Relaxed structures from a DFT study of the aqueous cleavage of the Si-O bond of Si(OSiH3)F2-OSiH3 (a cluster model of SiO2) by HF; 2 further explicit waters

They can include metastable forms and fragments. Learned potentials proposed many of the starting structures.

The products' complex (3 F, 11 H, 4 O and 3 Si atoms, singlet), relaxed in B3LYP-D4 in a continuum of water:
21
pbc="F F F"
F 0.25 1.599 2.187
Si 1.167 1.13 0.931
F 2.441 0.753 1.951
O 0.986 -0.387 0.345
Si 1.698 -1.865 0.568
O -2.375 0.294 0.377
Si -2.337 -1.368 0.168
F 2.083 2.202 0.123
O -0.226 1.728 -0.138
O 0.198 1.655 -2.703
H 3.135 -1.802 0.208
H 1.552 -2.304 1.975
H 1.001 -2.815 -0.327
H -1.648 -1.575 -1.12
H -1.597 -2.021 1.273
H -3.722 -1.892 0.122
H -2.881 0.665 1.119
H -0.055 1.699 -1.136
H -1.087 1.243 0.028
H 0.523 0.784 -2.982
H 0.895 2.277 -2.969
